First-principles data

Compound & Symmetry & Case & Theory & Remark & Result \\
\hline
Sr2Pd3CuBi4 & P-4m2 & - & r²SCAN & - & DOS near E$_{F}$ (about ±0.2 eV) 0.425 states/eV per atom \\
MnAl$_{6}$Ga$_{2}$ & P$\bar{6}$2m & - & LDA (VWN) & - & DOS near E$_{F}$ (about ±0.2 eV) 0.347 states/eV per atom \\
MgLa$_{2}$CrO$_{6}$ & R$\bar{3}$ & - & MS1 & - & DOS near E$_{F}$ (about ±0.2 eV) 0.481 states/eV per atom; spin polarization near the Fermi level 100 %; maximum atom-resolved spin moment 1.982 μB \\
TaSn$_{2}$SSe$_{5}$ & P3m1 & - & SCAN+rVV10 & - & DOS near E$_{F}$ (about ±0.2 eV) 0.268 states/eV per atom \\
LaIrAs & I41md & - & GGA-PBEsol & doubtful: the average over energy may be far from the value at the Fermi level itself, and can even change the other way & DOS near E$_{F}$ (about ±0.2 eV) 0.575 states/eV per atom \\
NpCr$_{2}$Ge$_{2}$ & I4/mmm & - & r2SCAN+SOC & - & DOS near E$_{F}$ (about ±0.2 eV) 0.471 states/eV per atom; maximum atom-resolved spin moment 3.502 μB; largest orbital moment magnitude on any atom 2.384 μB \\
AuPd2AgSn2 & P3m1 & - & AM05 & - & DOS near E$_{F}$ (about ±0.2 eV) 0.334 states/eV per atom \\
InPd$_{6}$Te & P4/mmm & - & HSE & - & DOS near E$_{F}$ (about ±0.2 eV) 0.309 states/eV per atom; isotropic shear modulus μ (Hill approximation) 44.13 GPa; Hill-averaged Young's modulus 120.7 GPa; elastic stiffness c11 198.7 GPa; elastic stiffness c12 130.2 GPa; elastic stiffness c13 129.8 GPa \\
L12 VPd$_{3}$ & - & +4.5% strain applied along the [001] axis & BEEF-vdW & - & DOS near E$_{F}$ (about ±0.2 eV) 1.273 states/eV per atom; average electron speed at the Fermi level 2.163 10⁵ m/s; spin polarization near the Fermi level 80.00 %; maximum atom-resolved spin moment 1.560 μB; energy relative to the unstrained structure 12.49 meV per atom; uniaxial stress σ (positive in tension) 5.997 GPa \\
BaMg$_{2}$LaCo & P4/mmm & - & DFT-LDA & - & DOS near E$_{F}$ (about ±0.2 eV) 0.772 states/eV per atom \\
Hf$_{2}$CoCu$_{3}$Al$_{2}$ & P3m1 & - & r²SCAN & - & DOS near E$_{F}$ (about ±0.2 eV) 0.483 states/eV per atom \\
Co$_{2}$BiSbO$_{6}$ & R$\bar{3}$ & NM calculation & MS0 & - & DOS near E$_{F}$ (about ±0.2 eV) 0.481 states/eV per atom \\
NbNiSi3 & Cmmm & - & HISS & - & DOS near E$_{F}$ (about ±0.2 eV) 0.380 states/eV per atom \\
Al2F3 & C2/m & - & MS2 & - & DOS near E$_{F}$ (about ±0.2 eV) 0.051 states/eV per atom \\
TaTi5Co2 & P-4m2 & - & vdW-DF-cx & - & DOS near E$_{F}$ (about ±0.2 eV) 1.376 states/eV per atom \\
Sc4Bi3Se & Cmmm & at 3 GPa & GGA-PBEsol & - & DOS near E$_{F}$ (about ±0.2 eV) 0.385 states/eV per atom \\
ZnTi$_{2}$Te$_{4}$ & C2/m & - & N12 & - & DOS near E$_{F}$ (about ±0.2 eV) 0.741 states/eV per atom \\
TaTi3C2Ge2 & Pmm2 & - & LAK & doubtful: the average over energy may be far from the value at the Fermi level itself, and can even change the other way & DOS near E$_{F}$ (about ±0.2 eV) 0.540 states/eV per atom \\
Sc$_{3}$Ru$_{4}$Sb & R$\bar{3}$m & - & vdW-DF & - & DOS near E$_{F}$ (about ±0.2 eV) 0.632 states/eV per atom \\
CrHgO$_{2}$ & R$\bar{3}$m & - & TM & - & DOS near E$_{F}$ (about ±0.2 eV) 0.415 states/eV per atom; average electron speed at the Fermi level 3.406 10⁵ m/s; spin polarization near the Fermi level 79.18 %; maximum atom-resolved spin moment 2.440 μB \\
CuGa$_{2}$S$_{4}$ & P$\bar{3}$m1 & same cell size and shape as CrGa$_{2}$S$_{4}$ & r2SCAN+rVV10 & - & DOS near E$_{F}$ (about ±0.2 eV) 0.405 states/eV per atom \\
Ge$_{2}$Si$_{2}$C & Imm2 & pressurized to 8 GPa & OFR2 & - & DOS near E$_{F}$ (about ±0.2 eV) 0.086 states/eV per atom \\
Cs$_{2}$WCl$_{4}$I$_{2}$ & I4/mmm & - & r²SCAN & - & DOS near E$_{F}$ (about ±0.2 eV) 1.301 states/eV per atom \\
PbCrS$_{2}$ & P4/nmm & - & DFT-LDA & - & DOS near E$_{F}$ (about ±0.2 eV) 0.535 states/eV per atom; spin polarization near the Fermi level -0.45 %; maximum atom-resolved spin moment 2.503 μB \\
YFeGa & P4/nmm & +1% biaxial strain in the (110) plane & r²SCAN & - & DOS near E$_{F}$ (about ±0.2 eV) 0.575 states/eV per atom; energy relative to the unstrained structure 1.916 meV per atom; direction-averaged in-plane stress σ$_{ip}$ (positive for tension) 1.768 GPa \\
TiAu$_{2}$Al & P4/mmm & - & r²SCAN & - & DOS near E$_{F}$ (about ±0.2 eV) 0.491 states/eV per atom; average electron speed at the Fermi level 5.959 10⁵ m/s; spin polarization near the Fermi level 19.03 %; maximum atom-resolved spin moment 0.928 μB \\
Sc$_{4}$CoAu$_{2}$Ga & R$\bar{3}$m & - & HSE & - & DOS near E$_{F}$ (about ±0.2 eV) 0.499 states/eV per atom; isotropic shear modulus μ (Hill approximation) 39.08 GPa; Hill-averaged Young's modulus 104.5 GPa; elastic stiffness c11 169.8 GPa; elastic stiffness c12 88.82 GPa; elastic stiffness c13 64.94 GPa \\
PdSi$_{4}$ & Ccce & - & r²SCAN & doubtful & DOS near E$_{F}$ (about ±0.2 eV) 0.163 states/eV per atom \\
TiTaCr$_{2}$C$_{4}$ & R$\bar{3}$m & same cell size and shape as ZrTaCr$_{2}$C$_{4}$ & HLE17 & - & DOS near E$_{F}$ (about ±0.2 eV) 0.305 states/eV per atom; spin polarization near the Fermi level 53.06 %; maximum atom-resolved spin moment 2.800 μB \\
GeC & P$\bar{6}$m2 & - & DFT-LDA & - & DOS near E$_{F}$ (about ±0.2 eV) 0.365 states/eV per atom; average electron speed at the Fermi level 10.27 10⁵ m/s \\
U2CoPtGa & Pmc21 & - & PBEsol+SOC & - & DOS near E$_{F}$ (about ±0.2 eV) 1.706 states/eV per atom; maximum atom-resolved spin moment 0.265 μB; largest orbital moment magnitude on any atom 0.224 μB \\
Sc2ZrAs3 & I4/mmm & on the lattice of Sc2TiAs3 & SCAN+rVV10 & - & DOS near E$_{F}$ (about ±0.2 eV) 0.261 states/eV per atom \\